{"formula": "amorphous InGaZnO_x (In/Ga/Zn molar ratio 2/1/2)", "case": "O atom (bonded to 1 In, 1 Ga and 2 Zn; 3.38 Å from the defect) at interstitial H (charge -1; as a hydroxyl; nearest metals In at 2.7 Å, Zn at 2.7 Å, Zn at 2.7 Å, Ga at 2.9 Å and Zn at 3.0 Å)", "xc": "r²SCAN", "remark": "not checked against measurements; a learned potential made the glass; metals trap two of the electrons, and in HSE06 such forms are almost never as stable as charge +1; includes a lasting rearrangement of the glass; without the cell's charged background, about 0.2 eV higher per unit of positive charge; with the core hole its sign may differ", "initial-state chemical shift of the O 1s binding energy from its mean in the defect-free film [eV]": -0.02, "O 1s binding energy shift without final-state effects, relative to the same atom in the absence of the defect [eV]": -0.09}
{"formula": "amorphous InZnO_x (In/Zn = 1/1)", "case": "O atom (of a hydroxyl; neighbours In at 2.11 Å (which has 5 O), In at 2.28 Å (5 O), In at 2.36 Å (5 O); H at 1.009 Å; 1.01 Å from the defect) at an O vacancy holding two H (charge +2; as one H on metal and a hydroxyl; the missing O was bonded to 3 In; nearest metals In at 1.9 Å, In at 2.3 Å, In at 2.7 Å, Zn at 3.3 Å and Zn at 3.4 Å)", "xc": "r²SCAN", "remark": "not checked against measurements; a learned potential made the glass; includes a lasting rearrangement of the glass; without the cell's charged background, about 0.2 eV higher per unit of positive charge; with the core hole its sign may differ", "initial-state chemical shift of the O 1s binding energy from its mean in the defect-free film [eV]": 1.09, "O 1s binding energy shift without final-state effects, relative to the same atom in the absence of the defect [eV]": 1.11}
{"formula": "amorphous InZnO_x (In/Zn = 2/1)", "case": "O atom (bonded to 4 In; 2.88 Å from the defect) at an O vacancy holding one H (charge +1; as H on metal; the missing O was bonded to 3 In; nearest metals In at 2.0 Å, In at 2.3 Å, In at 2.4 Å, In at 3.1 Å and In at 3.2 Å)", "xc": "r²SCAN", "remark": "not checked against measurements; a learned potential made the glass; the structure isn't a minimum in HSE06; without the cell's charged background, about 0.2 eV higher per unit of positive charge; with the core hole its sign may differ", "initial-state chemical shift of the O 1s binding energy from its mean in the defect-free film [eV]": 0.16, "O 1s binding energy shift without final-state effects, relative to the same atom in the absence of the defect [eV]": 0.02}
{"formula": "amorphous InGaZnO_x (In/Ga/Zn molar ratio 5/1/3)", "case": "O atom (bonded to 3 In; to 3 In and 1 Zn without the defect; 1.77 Å from the defect) at an O vacancy (charge +2; the missing O was bonded to 3 In and 1 Zn; nearest metals Zn at 2.1 Å, In at 2.5 Å, In at 2.6 Å, In at 2.8 Å and Zn at 3.1 Å)", "xc": "r²SCAN", "remark": "not checked against measurements; a learned potential made the glass; includes a lasting rearrangement of the glass; without the cell's charged background, about 0.2 eV higher per unit of positive charge; with the core hole its sign may differ", "initial-state chemical shift of the O 1s binding energy from its mean in the defect-free film [eV]": 0.35, "O 1s binding energy shift without final-state effects, relative to the same atom in the absence of the defect [eV]": 0.23}
{"formula": "amorphous GaZnO_x (Ga/Zn = 1/5)", "case": "O atom (bonded to 1 Ga and 2 Zn; 2.75 Å from the defect) at an O vacancy holding two H (charge 0; as two H on metals; the missing O was bonded to 1 Ga and 3 Zn; nearest metals Ga at 1.6 Å, Zn at 2.1 Å, Zn at 2.2 Å, Zn at 3.0 Å and Zn at 3.5 Å)", "xc": "r²SCAN", "remark": "not checked against measurements; a learned potential made the glass; includes a lasting rearrangement of the glass; with the core hole its sign may differ", "initial-state chemical shift of the O 1s binding energy from its mean in the defect-free film [eV]": -0.16, "O 1s binding energy shift without final-state effects, relative to the same atom in the absence of the defect [eV]": 0.20}
{"formula": "amorphous InGaO_x (In/Ga = 1/2)", "case": "O atom (bonded to 3 In and 1 Ga; to 2 In and 1 Ga without the defect; 2.89 Å from the defect) at interstitial H (charge -1; as a hydroxyl; nearest metals In at 2.5 Å, In at 2.5 Å, Ga at 2.5 Å, Ga at 2.6 Å and In at 2.6 Å)", "xc": "r²SCAN", "remark": "not checked against measurements; a learned potential made the glass; metals trap two of the electrons, and in HSE06 such forms are almost never as stable as charge +1; without the cell's charged background, about 0.2 eV higher per unit of positive charge; with the core hole its sign may differ", "initial-state chemical shift of the O 1s binding energy from its mean in the defect-free film [eV]": -0.54, "O 1s binding energy shift without final-state effects, relative to the same atom in the absence of the defect [eV]": 0.09}
{"formula": "amorphous Ga-Zn oxide (Ga:Zn = 5:1)", "case": "O atom (bonded to 3 Ga; 3.17 Å from the defect) at interstitial H (charge -1; as H on metal; nearest metals Ga at 1.7 Å, Zn at 1.7 Å, Ga at 3.0 Å, Ga at 3.1 Å and Ga at 3.2 Å)", "xc": "r²SCAN", "remark": "not checked against measurements; a learned potential made the glass; usually not the lowest form at this charge; includes a lasting rearrangement of the glass; without the cell's charged background, about 0.2 eV higher per unit of positive charge; with the core hole its sign may differ", "initial-state chemical shift of the O 1s binding energy from its mean in the defect-free film [eV]": 0.02, "O 1s binding energy shift without final-state effects, relative to the same atom in the absence of the defect [eV]": 0.04}
{"formula": "amorphous In-Zn oxide (In:Zn = 5:1)", "case": "O atom (bonded to 4 In; 3.84 Å from the defect) at an O vacancy holding one H (charge -1; as H on metal; the missing O was bonded to 4 In; nearest metals In at 1.9 Å, In at 2.0 Å, In at 2.3 Å, In at 2.9 Å and Zn at 3.7 Å)", "xc": "r²SCAN", "remark": "not checked against measurements; a learned potential made the glass; it may ionize in a larger cell; metals trap two of the electrons, and in HSE06 such forms are almost never as stable as charge +1; without the cell's charged background, about 0.2 eV higher per unit of positive charge; with the core hole its sign may differ", "initial-state chemical shift of the O 1s binding energy from its mean in the defect-free film [eV]": -0.10, "O 1s binding energy shift without final-state effects, relative to the same atom in the absence of the defect [eV]": -0.15}